Calculated properties

HSE12s run on InCd₂NaSe₄ (I4̄2m, tetragonal) finished: calculated band-gap energy = 2.0 eV